## CaTi4O8 (space group P-1)
r2SCAN+U results
hole mass (at 27° from the normal to the bc plane): 3.3 m_e

## Cu$_{5}$Co$_{19}$O$_{32}$ (space group Cm)
r2SCAN+U results
electron density of states mass: 6.0 m_e
effective density of conduction states at 300 K: 3.7e+20 per cm³
distance to the next conduction band of its spin: 0.01 eV
hole mass: 17 m_e
hole density of states mass: 6.3 m_e
effective density of valence states at 300 K: 3.9e+20 per cm³

## Ca$_{5}$Cu$_{2}$Ga (space group I4/mcm)
DFT (r2SCAN) results
energy of formation: -0.21 eV per atom

## MgNb$_{2}$V$_{2}$O$_{8}$ (space group C2)
r2SCAN+U results
bulk over shear modulus: 2.25
longitudinal sound speed: 5.89 km/s
transverse sound speed: 3.11 km/s
mean sound speed: 3.48 km/s
Debye temperature: 442 K
minimum lattice thermal conductivity: 1.2 W/(m K)

## Na3Tl3VBr8 (space group R-3m)
r2SCAN+U+rVV10 results
volume: 31.3 Å³ per atom

## LaCm$_{4}$N$_{5}$ (space group I4)
DFT (r2SCAN) results
plasma frequency: 0.72 eV
rms Fermi velocity: 3.24 ×10⁵ m/s
resistivity times mean free path: 345 ×10⁻¹⁶ Ω m²
lowest plasma frequency: 0.45 eV
highest plasma frequency: 0.82 eV
resistivity times mean free path along best axis: 280 ×10⁻¹⁶ Ω m²

## Dy$_{2}$Mo$_{3}$O$_{10}$(SeO$_{3}$)$_{2}$·H$_{2}$O (space group P2$_{1}$/m)
r2SCAN shifted to the HSE06 gap results
refractive index at long wavelengths: 2.07
electronic permittivity: 4.29
refractive index at 589 nm: 2.14
birefringence at long wavelengths: 0.122
birefringence at 589 nm: 0.142
onset of direct absorption at 1 per μm: 3.50 eV

## Cu$_{6}$GeMoS$_{8}$ (space group F$\bar{4}$3m)
DFT (r2SCAN) results
mean Bader basin volume (Cu): 13.3 Å³
mean Bader basin volume (Ge): 13.1 Å³
mean Bader basin volume (Mo): 15.2 Å³
mean Bader basin volume (S): 22.7 Å³